At the PBE0-D3(BJ) on r2SCAN+rVV10 geometries level, one He atom in amorphous SiO2 (at one cell's lowest site, centred 3.05 Å from the nearest atom of the undisturbed glass, closest contact He to O 3.06 Å) (remark: not checked against measurements; a learned potential made the glass) shows a solution energy (from the free gas, negative if bound) of -0.06 eV.
According to r2SCAN, the Mn(Ni) defect in NiSi [Pnma] (rich limits set by the pure elements or spontaneous vacancies, ignoring other compounds) (remark: not checked against measurements) has a solution energy (Ni-rich, Mn from bulk Mn) of 0.66 eV and a solution energy (Si-rich, Mn from bulk Mn) of -0.29 eV.
At the PBEsol on r2SCAN geometries level, the Li(Ta) defect in TaSi2 [P6222] (remark: not checked against measurements) shows a solution energy (against bulk Li and bulk Ta) of 2.13 eV.
At the RPBE on r2SCAN geometries level, the Si(Cu) defect in Cu [Fm-3m] (remark: not checked against measurements) shows a solution energy (against bulk Si) of -0.12 eV.
At the r2SCAN level, gallium interstitial in amorphous AlN (charge +1, Fermi level at mid-gap, mean over cells' lowest sites) (remark: not checked against measurements; a learned potential made the glass) shows a solution energy (against bulk Ga) of 1.21 eV and a solution energy (against a free Ga atom) of -1.63 eV.
According to RPBE on r2SCAN geometries, the Co(Si) defect in Ti5Si3 [P63/mcm] (remark: not checked against measurements) has a solution energy (against bulk Co and bulk Si) of 1.83 eV.
At the r2SCAN level, the La(Al) defect in Al3Sc [Pm-3m] (rich limits set by the pure elements or spontaneous vacancies, ignoring other compounds) (remark: not checked against measurements) shows a solution energy (Al-rich, La from bulk La) of 3.07 eV and a solution energy (Sc-rich, La from bulk La) of 2.41 eV.
According to r2SCAN+rVV10, one He atom in low-k organosilicate glass (SiCOH) with a 2:3 CH3:Si ratio (Si27C18O45H54 supercell) (at one cell's lowest site, centred 2.96 Å from the nearest atom of the undisturbed glass, closest contact He to O 2.98 Å) (remark: not checked against measurements; the glass is a bond-switching model) has a solution energy (from the free gas, negative if bound) of -0.04 eV and a zero-point correction to the solution energy of 0.02 eV.
According to PBEsol on r2SCAN geometries, the Si(i) defect in ZrN [Fm-3m] (remark: not checked against measurements; it pushes an atom of N off its site) has a solution energy (against bulk Si) of 7.18 eV.
At the PBEsol on rescaled r2SCAN geometries level, B bound to a monovacancy in Ti [P63/mmc] (B next to 12 Ti, including the vacancy's formation, B taken from B2H6 with release of H2) (remark: not checked against measurements) shows a solution energy (without zero-point energy) of 0.72 eV and a solution energy (with zero-point energy from r2SCAN) of 0.33 eV.
According to rev-vdW-DF2 on r2SCAN+rVV10 geometries, one H2O molecule in amorphous SiN:H containing 20 at.% hydrogen (modeled as Si44N62H26) (at one cell's lowest site, centred 2.05 Å from the nearest atom of the undisturbed glass, closest contact H to N 1.86 Å) (remark: not checked against measurements; the glass is a bond-switching model; for the intact gas, which may also react with the glass) has a solution energy (from the free gas, negative if bound) of -0.73 eV.
At the PBEsol on rescaled r2SCAN geometries level, fluorine trapped by the silicon vacancy in Ni3Si [Pm-3m] (F next to 12 Ni, including the vacancy's formation, F taken from F2 gas, removed Si referred to the pure element) (remark: not checked against measurements; it has a very soft mode at the vacancy, so its vibrations are rough) shows a solution energy (with zero-point energy from r2SCAN) of 3.10 eV.
According to RPBE on r2SCAN geometries, silver interstitial in amorphous Ru50Ta50 (relaxed from the largest voids, mean over sites) (remark: not checked against measurements; a learned potential made the glass) has a solution energy (against bulk Ag) of 1.49 eV.
According to RPBE on rescaled r2SCAN geometries, fluorine trapped by the aluminum vacancy in CoAl [Pm-3m] (F next to 4 Al and 1 Co, one Co atom moved from its own site to a site of Al, including the vacancy's formation, F taken from HF with release of H2, removed Al referred to the pure element) (remark: not checked against measurements; run without spin, though r2SCAN would give the crystal moments; run without spin, though it lies lower with spin) has a solution energy (without zero-point energy) of 4.60 eV and a solution energy (with zero-point energy from r2SCAN) of 4.52 eV.
At the RPBE on rescaled r2SCAN geometries level, interstitial P in NiAl [Pm-3m] (most stable site, P taken from PH3 with release of H2) (remark: not checked against measurements) shows a solution energy (without zero-point energy) of 3.85 eV and a solution energy (with zero-point energy from r2SCAN) of 3.69 eV.
At the r2SCAN+rVV10 on r2SCAN geometries level, nickel interstitial in amorphous CaMgSi2O6 (charge +1, Fermi level at mid-gap, mean over cells' lowest sites) (remark: not checked against measurements; a learned potential made the glass) shows a solution energy (against bulk Ni) of 1.28 eV and a solution energy (against a free Ni atom) of -3.57 eV.